LaAu2Li2 (I4/mmm), -1.6% biaxial strain in the (001) plane by DFT-PBEsol -> atomic volume 20 Å^3/atom
ScTi3N4 (P63/mmc) by MACE-MPA-0 (machine-learned potential) -> atomic volume 10 Å^3/atom